With r²SCAN, we obtain for S at the (10-13)[1-210] symmetric tilt grain boundary in hcp Ru (substituting on the most compressed Ru site, one solute atom per 0.67 nm²) (remark: this method missed its lab check) a segregation energy relative to a substitutional site in bulk Ru (negative = favorable segregation) of -0.59 eV.